Calculated properties

β-Si₃N₄(0001) (NH₂: 6.0/nm², NH: 6.0/nm²), reaction Ta-N-H* + TaCl5 → Ta-N-TaCl4* + HCl (next cycle's ligand exchange; following N-H* + TaCl5 → N-TaCl4* + HCl and then N-TaCl4* + NH3 → N-TaCl3(NH2)* + HCl and then N-TaCl3(NH2)* + NH3 → N-TaCl2(NH2)2* + HCl and then N-TaCl2(NH2)2* + NH3 → N-TaCl(NH2)3* + HCl and then N-TaCl(NH2)3* + NH3 → N-Ta(NH2)4* + HCl; the grafted Ta is bonded to one NH of the surface), simulation cell of area 1.50 nm² / r2SCAN+rVV10 / Δμ_⊥ per cell after the step vs. the surface before it (positive outward, any gas product removed) -1.22 e Å
a-InGaZnO₄ surface with an areal OH density of 6.9 × 10¹⁴ cm⁻², reaction O-H* + W(NtBu)2(NMe2)2 → O-W(NtBu)2(NMe2)* + HNMe2 (first ligand exchange), simulation cell of area 1.16 nm² / r2SCAN+rVV10 (remark: crowded by its periodic images; one patch of a glass that a learned potential made) / change in outward electric dipole moment per cell on forming the activated complex from the unreacted surface 0.16 e Å
α-cristobalite SiO₂(101) with a single-silanol density of 4.9 nm⁻², reaction Ge-O-H* + Zr(NMe2)4 → Ge-O-Zr(NMe2)3* + HNMe2 (next cycle's ligand exchange; following O-H* + GeCl4 → O-GeCl3* + HCl and then O-GeCl3* + H2O → O-GeCl2(OH)* + HCl and then O-GeCl2(OH)* + H2O → O-GeCl(OH)2* + HCl and then O-GeCl(OH)2* + H2O → O-Ge(OH)3* + HCl; the grafted Ge is bonded to one O of the surface), simulation cell of area 1.63 nm² / r2SCAN+rVV10 / Δμ_⊥ per cell after the step vs. the surface before it (positive outward, any gas product removed) 0.17 e Å
dimerized Si(100)-(2×1) with one terminal Si-H bond per dimer atom, etch step (*Si)2(*SiH)Si• + Cl2(g) → (*Si)2(*SiH)SiCl + Cl(g) (the dangling bond taking Cl from Cl2), in-plane cell area of 1.18 nm² / r2SCAN+rVV10 / change Δp in the outward component of the cell's electric dipole moment from the starting surface to the activated complex -0.22 e Å / Hirshfeld atomic charge q(Si) of the reacting atom at the TS 0.03 e
hydroxylated α-Al₂O₃(0001), with 15.3 bridging OH per nm², reaction O-H* + TiBr4 → O-TiBr3* + HBr (first ligand exchange), simulation cell of area 1.37 nm² / r2SCAN+rVV10 / Δμ_⊥ per cell after the step vs. the surface before it (positive outward, any gas product removed) -1.24 e Å
GaP(110) (clean surface), reaction H2Se(g) → SeH* + H* (dissociative adsorption; SeH goes to the Ga atom and H to the P atom) at two bonded surface atoms (bare Ga and bare P), simulation cell of area 1.25 nm² / r2SCAN+rVV10 / change in outward electric dipole moment per cell on forming the activated complex from the unreacted surface 0.04 e Å / surface-normal dipole change per cell (outward positive), from the surface before the step to the adsorbed products -0.13 e Å
unpassivated GaSb(110) surface, etch step *GaCl + HCl(g) → *GaCl-Cl + H (on 1 Sb) (HCl splitting its H-Cl bond; once the site has reacted with 1 HCl), in-plane cell area of 1.58 nm² / r2SCAN+rVV10 (remark: the saddle covers only a later part of the step) / change Δp in the outward component of the cell's electric dipole moment from the starting surface to the activated complex -0.03 e Å
bare Cu2O(111), reaction WF6 → WF5* + F* (dissociative adsorption), simulation cell of area 1.24 nm² / r2SCAN+rVV10 (remark: other bonds change too) / change in outward electric dipole moment per cell on forming the activated complex from the unreacted surface -0.53 e Å / surface-normal dipole change per cell (outward positive), from the surface before the step to the adsorbed products -0.41 e Å
Si0.5Ge0.5(100)-(2×1), with one H on each dimer atom, etch step (*GeH)(*Si)2Si(OH) + H2O(g) + H2O(g) → (*GeH)(*Si)Si(OH)2 + *SiH + H2O(g) (H2O breaking the Si-Si back bond, with a second H2O as the proton's relay), at the Si that starts bonded to O at 1.66, Si at 2.35, Si at 2.36 and Ge at 2.47 Å, whose 2.36 Å bond breaks, 1.22 nm² cell / r2SCAN+rVV10 (remark: one random arrangement of the alloy) / change Δp in the outward component of the cell's electric dipole moment from the starting surface to the activated complex 0.28 e Å / change in supercell dipole along the outward surface normal, from the pre-reaction surface to the post-reaction surface free of gaseous products 0.03 e Å
clean AlAs(001) c(4×4)β, reaction AsH3(g) → AsH2* + H* (dissociative adsorption) at the two atoms of one dimer (bare As and bare As), mid-block dimer, 1.28 nm² cell / r2SCAN+rVV10 (remark: other bonds change too) / surface-normal dipole change per cell (outward positive), from the surface before the step to the adsorbed products 0.23 e Å
Si(001)-(2×1):H at −3.0% in-plane strain, neutral Ga atom on Si's site, simulation cell of area 2.22 nm² / r2SCAN+rVV10 / change in the cell's outward dipole (with Ga in the sixth atomic layer, from the slab with Ga in the ninth atomic layer) -0.07 e Å / change in the cell's outward dipole (with Ga in the top atomic layer, without that site's H, from the slab with Ga in the ninth atomic layer) 0.04 e Å